the gas-phase silylation MoO2(acac)2 + Si2H6 → MoO2(SiH3)(acac) + SiH3OC(CH3)(CHC(CH3)(O)), acac: acetylacetonate by ωB97M-V//ωB97X-D3(BJ) -> transmission coefficient κ (Eckart tunneling, highest TS, 100 °C) 1, transmission coefficient κ (Eckart tunneling, highest TS, 200 °C) 1, transmission coefficient κ (Eckart tunneling, highest TS, 300 °C) 1, transmission coefficient κ (Eckart tunneling, highest TS, 400 °C) 1
gas-phase abstraction Ru(C2H5)Cp(CO)2 + H → Ru(C2H4)Cp(CO)2 + H2 by ωB97M-V//ωB97X-D3(BJ) -> transmission coefficient κ (Eckart tunneling, highest TS, 100 °C) 3.8, transmission coefficient κ (Eckart tunneling, highest TS, 200 °C) 2.3, transmission coefficient κ (Eckart tunneling, highest TS, 300 °C) 1.8, transmission coefficient κ (Eckart tunneling, highest TS, 400 °C) 1.5
the gas-phase silylation YCl3 + Si2H6 → Y(SiH3)Cl2 + SiH3Cl by ωB97M-V//ωB97X-D3(BJ) -> transmission coefficient κ (Eckart tunneling, highest TS, 100 °C) 1, transmission coefficient κ (Eckart tunneling, highest TS, 200 °C) 1, transmission coefficient κ (Eckart tunneling, highest TS, 300 °C) 1, transmission coefficient κ (Eckart tunneling, highest TS, 400 °C) 1
the gas-phase reaction Si(CH3)3(NHSi(CH3)3) + SiH3NHSiH3 → Si(CH3)3(N(SiH3)2) + Si(CH3)3(NH2), second reactant: a molecular model of an imide bridge; surface modeled: silicon nitride by ωB97M-V//ωB97X-D3(BJ) -> transmission coefficient κ (Eckart tunneling, highest TS, 100 °C) 1, transmission coefficient κ (Eckart tunneling, highest TS, 200 °C) 1, transmission coefficient κ (Eckart tunneling, highest TS, 300 °C) 1, transmission coefficient κ (Eckart tunneling, highest TS, 400 °C) 1
homogeneous gas reaction VOCl₃ + N₂H₄ → V(NH₂NH)(OH)Cl₃ (addition route) by ωB97M-V//ωB97X-D3(BJ) -> transmission coefficient κ (Eckart tunneling, highest TS, 100 °C) 8.8, transmission coefficient κ (Eckart tunneling, highest TS, 200 °C) 3.4, transmission coefficient κ (Eckart tunneling, highest TS, 300 °C) 2.2, transmission coefficient κ (Eckart tunneling, highest TS, 400 °C) 1.8
gas-phase reaction Al(CH3CH(CH3)O)(CH3)2 + Si(O)(OSiH3)3 → Al(CH3CH(CH2)O)(CH3)2 + Si(OH)(OSiH3)3, second reactant: a molecular model of a non-bridging oxygen, which is an Si-O radical; surface modeled: silica by ωB97M-V//ωB97X-D3(BJ) -> transmission coefficient κ (Eckart tunneling, highest TS, 100 °C) 1, transmission coefficient κ (Eckart tunneling, highest TS, 200 °C) 1, transmission coefficient κ (Eckart tunneling, highest TS, 300 °C) 1, transmission coefficient κ (Eckart tunneling, highest TS, 400 °C) 1
protolysis reaction Zn(C₂H₅)₂(g) + (CH₃)₂NNH₂(g) → Zn(CH₃N(CH₃)NH)(C₂H₅)(g) + C₂H₆(g) by ωB97M-V//ωB97X-D3(BJ) -> transmission coefficient κ (Eckart tunneling, highest TS, 100 °C) 7.7, transmission coefficient κ (Eckart tunneling, highest TS, 200 °C) 3, transmission coefficient κ (Eckart tunneling, highest TS, 300 °C) 2.1, transmission coefficient κ (Eckart tunneling, highest TS, 400 °C) 1.7
homogeneous gas-phase silylation step Nb(CH₃)₃Cl₂ + SiH₄ → Nb(SiH₃)(CH₃)₂Cl₂ + CH₄ by ωB97M-V//ωB97X-D3(BJ) -> transmission coefficient κ (Eckart tunneling, highest TS, 100 °C) 1.7, transmission coefficient κ (Eckart tunneling, highest TS, 200 °C) 1.4, transmission coefficient κ (Eckart tunneling, highest TS, 300 °C) 1.2, transmission coefficient κ (Eckart tunneling, highest TS, 400 °C) 1.2
the gas-phase protolysis SiH2Cl2 + CH3OH → SiHCl2OCH3 + H2 by ωB97M-V//ωB97X-D3(BJ) -> transmission coefficient κ (Eckart tunneling, highest TS, 100 °C) 3.8, transmission coefficient κ (Eckart tunneling, highest TS, 200 °C) 2.1, transmission coefficient κ (Eckart tunneling, highest TS, 300 °C) 1.6, transmission coefficient κ (Eckart tunneling, highest TS, 400 °C) 1.4
the gas-phase reaction Al(CH3CH(CH3)O)(CH3)2 + HOSiH2OSiH2OH → Al(OSiH2OSiH2OH)(CH3)2 + CH3CH(CH3)OH, path: proton relay through the neighboring OH; second reactant: a molecular model of a pair of neighbouring silanols; surface modeled: silica by ωB97M-V//ωB97X-D3(BJ) -> transmission coefficient κ (Eckart tunneling, highest TS, 100 °C) 1, transmission coefficient κ (Eckart tunneling, highest TS, 200 °C) 1, transmission coefficient κ (Eckart tunneling, highest TS, 300 °C) 1, transmission coefficient κ (Eckart tunneling, highest TS, 400 °C) 1
gas-phase abstraction Co(tmeda)Cl2 + H → Co(CH3N(CH3)CH2CHN(CH3)CH3)Cl2 + H2, tmeda: tetramethylethylenediamine by ωB97M-V//ωB97X-D3(BJ) (remark: spin-contaminated) -> transmission coefficient κ (Eckart tunneling, highest TS, 100 °C) 2.2, transmission coefficient κ (Eckart tunneling, highest TS, 200 °C) 1.6, transmission coefficient κ (Eckart tunneling, highest TS, 300 °C) 1.4, transmission coefficient κ (Eckart tunneling, highest TS, 400 °C) 1.3
the gas-phase oxidative addition Ni(CO)3 + CH3CH2I → Ni(C2H5)I(CO)3 by ωB97M-V//ωB97X-D3(BJ) -> transmission coefficient κ (Eckart tunneling, highest TS, 100 °C) 1.1, transmission coefficient κ (Eckart tunneling, highest TS, 200 °C) 1.1, transmission coefficient κ (Eckart tunneling, highest TS, 300 °C) 1, transmission coefficient κ (Eckart tunneling, highest TS, 400 °C) 1
gas-phase reaction Al(CH3CH(CH3)O)(CH3)2 + Si(NH2)4 → Al(NHSi(NH2)3)(CH3CH(CH3)O)(CH3) + CH4, second reactant: a molecular model of an amino group; surface modeled: silicon nitride by ωB97M-V//ωB97X-D3(BJ) -> transmission coefficient κ (Eckart tunneling, highest TS, 100 °C) 3.1, transmission coefficient κ (Eckart tunneling, highest TS, 200 °C) 2.1, transmission coefficient κ (Eckart tunneling, highest TS, 300 °C) 1.7, transmission coefficient κ (Eckart tunneling, highest TS, 400 °C) 1.5
metathesis reaction PtCl₂(CO)₂ + Al(CH₃)₃ → Pt(CH₃)Cl(CO)₂ + Al(CH₃)₂Cl in the gas phase by ωB97M-V//ωB97X-D3(BJ) -> transmission coefficient κ (Eckart tunneling, highest TS, 100 °C) 1, transmission coefficient κ (Eckart tunneling, highest TS, 200 °C) 1, transmission coefficient κ (Eckart tunneling, highest TS, 300 °C) 1, transmission coefficient κ (Eckart tunneling, highest TS, 400 °C) 1
gas-phase reaction RuO4 + SiCl(OSiH3)3 → RuO3(OSi(OSiH3)3)Cl, second reactant: a molecular model of a chloride; surface modeled: silica by ωB97M-V//ωB97X-D3(BJ) -> transmission coefficient κ (Eckart tunneling, highest TS, 100 °C) 1, transmission coefficient κ (Eckart tunneling, highest TS, 200 °C) 1, transmission coefficient κ (Eckart tunneling, highest TS, 300 °C) 1, transmission coefficient κ (Eckart tunneling, highest TS, 400 °C) 1
metathesis reaction MoF₆ + AlH₃ → MoHF₅ + AlH₂F in the gas phase by ωB97M-V//ωB97X-D3(BJ) -> transmission coefficient κ (Eckart tunneling, highest TS, 100 °C) 1, transmission coefficient κ (Eckart tunneling, highest TS, 200 °C) 1, transmission coefficient κ (Eckart tunneling, highest TS, 300 °C) 1, transmission coefficient κ (Eckart tunneling, highest TS, 400 °C) 1
the gas-phase reaction H2O + Si(NH2)(OSiH3)3 → NH3 + Si(OH)(OSiH3)3, second reactant: a molecular model of an amino group on oxide; surface modeled: silicon oxynitride by ωB97M-V//ωB97X-D3(BJ) -> transmission coefficient κ (Eckart tunneling, highest TS, 100 °C) 1, transmission coefficient κ (Eckart tunneling, highest TS, 200 °C) 1, transmission coefficient κ (Eckart tunneling, highest TS, 300 °C) 1, transmission coefficient κ (Eckart tunneling, highest TS, 400 °C) 1
the gas-phase addition MoO2(acac)2 + H2 → Mo(acac)2(OH)2, acac: acetylacetonate by ωB97M-V//ωB97X-D3(BJ) -> Eckart tunnelling factor κ for the highest singlet-path TS at 100 °C 120, Eckart tunnelling factor κ for the highest singlet-path TS at 200 °C 7.7, Eckart tunnelling factor κ for the highest singlet-path TS at 300 °C 3.3, Eckart tunnelling factor κ for the highest singlet-path TS at 400 °C 2.3
gas-phase reaction MoCl5 + cyclo[NHSiH2NHSiH2] → Mo(NHSiH2NHSiH2Cl)Cl4, second reactant: a molecular model of a silazane ring of two Si; surface modeled: silicon nitride by ωB97M-V//ωB97X-D3(BJ) -> transmission coefficient κ (Eckart tunneling, highest TS, 100 °C) 1, transmission coefficient κ (Eckart tunneling, highest TS, 200 °C) 1, transmission coefficient κ (Eckart tunneling, highest TS, 300 °C) 1, transmission coefficient κ (Eckart tunneling, highest TS, 400 °C) 1
protonolysis reaction RhCl₃(g) + HCOOH(g) → Rh(HCOO)Cl₂(g) + HCl(g) by ωB97M-V//ωB97X-D3(BJ) -> Eckart tunnelling factor κ for the highest singlet-path TS at 100 °C 1, Eckart tunnelling factor κ for the highest singlet-path TS at 200 °C 1, Eckart tunnelling factor κ for the highest singlet-path TS at 300 °C 1, Eckart tunnelling factor κ for the highest singlet-path TS at 400 °C 1
the gas-phase abstraction Ni(EtCp)2 + OH → Ni(cyclo[C(CHCH3)CHCHCHCH])(EtCp) + H2O by ωB97M-V//ωB97X-D3(BJ) -> transmission coefficient κ (Eckart tunneling, highest TS, 100 °C) 1, transmission coefficient κ (Eckart tunneling, highest TS, 200 °C) 1, transmission coefficient κ (Eckart tunneling, highest TS, 300 °C) 1, transmission coefficient κ (Eckart tunneling, highest TS, 400 °C) 1
the gas-phase abstraction SiHCl3 + H → SiHCl2 + HCl by ωB97M-V//ωB97X-D3(BJ) -> transmission coefficient κ (Eckart tunneling, highest TS, 100 °C) 1, transmission coefficient κ (Eckart tunneling, highest TS, 200 °C) 1, transmission coefficient κ (Eckart tunneling, highest TS, 300 °C) 1, transmission coefficient κ (Eckart tunneling, highest TS, 400 °C) 1
gas-phase reaction Mo(cyclo[CH2CHCHCHCHCHCH])(CO)2 + Si(OH)(NH2)3 → MoH(cyclo[CH2CHCHCHCHCHCH])(OSi(NH2)3)(CO)2, second reactant: a molecular model of a silanol on nitride; surface modeled: silicon nitride by ωB97M-V//ωB97X-D3(BJ) -> transmission coefficient κ (Eckart tunneling, highest TS, 100 °C) 1.6, transmission coefficient κ (Eckart tunneling, highest TS, 200 °C) 1.4, transmission coefficient κ (Eckart tunneling, highest TS, 300 °C) 1.2, transmission coefficient κ (Eckart tunneling, highest TS, 400 °C) 1.2
gas-phase protolysis Co(tmeda)Cl2 + HI → Co(tmeda)ClI + HCl, tmeda: tetramethylethylenediamine by ωB97M-V//ωB97X-D3(BJ) -> transmission coefficient κ (Eckart tunneling, highest TS, 100 °C) 1.1, transmission coefficient κ (Eckart tunneling, highest TS, 200 °C) 1.1, transmission coefficient κ (Eckart tunneling, highest TS, 300 °C) 1, transmission coefficient κ (Eckart tunneling, highest TS, 400 °C) 1
vapor-phase abstraction reaction of TiI₄ with hydrogen atoms producing TiI₃ and HI by ωB97M-V//ωB97X-D3(BJ) -> transmission coefficient κ (Eckart tunneling, highest TS, 100 °C) 1, transmission coefficient κ (Eckart tunneling, highest TS, 200 °C) 1, transmission coefficient κ (Eckart tunneling, highest TS, 300 °C) 1, transmission coefficient κ (Eckart tunneling, highest TS, 400 °C) 1
the gas-phase oxidative addition RhCl(CO) + SiH2Cl2 → Rh(SiH2Cl)Cl2(CO) by ωB97M-V//ωB97X-D3(BJ) -> Eckart tunnelling factor κ for the highest singlet-path TS at 100 °C 1, Eckart tunnelling factor κ for the highest singlet-path TS at 200 °C 1, Eckart tunnelling factor κ for the highest singlet-path TS at 300 °C 1, Eckart tunnelling factor κ for the highest singlet-path TS at 400 °C 1
vapor-phase oxidative addition (OA) step Ni(CO)₃ + SiH₂Cl₂ → Ni(SiH₂Cl)Cl(CO)₃ by ωB97M-V//ωB97X-D3(BJ) -> transmission coefficient κ (Eckart tunneling, highest TS, 100 °C) 1, transmission coefficient κ (Eckart tunneling, highest TS, 200 °C) 1, transmission coefficient κ (Eckart tunneling, highest TS, 300 °C) 1, transmission coefficient κ (Eckart tunneling, highest TS, 400 °C) 1
gas-phase protolysis IrCp(CO)2 + HCl → IrCl(CO)2 + CpH by ωB97M-V//ωB97X-D3(BJ) -> transmission coefficient κ (Eckart tunneling, highest TS, 100 °C) 3.1, transmission coefficient κ (Eckart tunneling, highest TS, 200 °C) 2, transmission coefficient κ (Eckart tunneling, highest TS, 300 °C) 1.6, transmission coefficient κ (Eckart tunneling, highest TS, 400 °C) 1.4
gas-phase reaction Si(CH3)3(N(CH3)2) + SiH(NH2)3 → SiH(CH3)3 + Si(NH2)3(N(CH3)2), second reactant: a molecular model of a hydride on nitride; surface modeled: silicon nitride by ωB97M-V//ωB97X-D3(BJ) -> transmission coefficient κ (Eckart tunneling, highest TS, 100 °C) 1, transmission coefficient κ (Eckart tunneling, highest TS, 200 °C) 1, transmission coefficient κ (Eckart tunneling, highest TS, 300 °C) 1, transmission coefficient κ (Eckart tunneling, highest TS, 400 °C) 1
gas-phase reaction HfCpCl3 + Si(OOH)(OSiH3)3 → Hf(OOSi(OSiH3)3)CpCl2 + HCl, second reactant: a molecular model of a hydroperoxide; surface modeled: silica by ωB97M-V//ωB97X-D3(BJ) (remark: another of the model's groups binds in the highest saddle, which may lie too low) -> transmission coefficient κ (Eckart tunneling, highest TS, 100 °C) 1, transmission coefficient κ (Eckart tunneling, highest TS, 200 °C) 1, transmission coefficient κ (Eckart tunneling, highest TS, 300 °C) 1, transmission coefficient κ (Eckart tunneling, highest TS, 400 °C) 1
gas-phase insertion reaction of SiF₂ with SiH₂Cl₂ giving SiHCl₂SiHF₂ by ωB97M-V//ωB97X-D3(BJ) -> transmission coefficient κ (Eckart tunneling, highest TS, 100 °C) 1.1, transmission coefficient κ (Eckart tunneling, highest TS, 200 °C) 1.1, transmission coefficient κ (Eckart tunneling, highest TS, 300 °C) 1, transmission coefficient κ (Eckart tunneling, highest TS, 400 °C) 1
gas-phase reaction Hf(CH3O)3Cp + Si(OH)(CH3)(OSiH3)2 → Hf(OSi(CH3)(OSiH3)2)(CH3O)2Cp + CH3OH, second reactant: a molecular model of a silanol beside a methyl; surface modeled: a low-k organosilicate by ωB97M-V//ωB97X-D3(BJ) -> transmission coefficient κ (Eckart tunneling, highest TS, 100 °C) 1, transmission coefficient κ (Eckart tunneling, highest TS, 200 °C) 1, transmission coefficient κ (Eckart tunneling, highest TS, 300 °C) 1, transmission coefficient κ (Eckart tunneling, highest TS, 400 °C) 1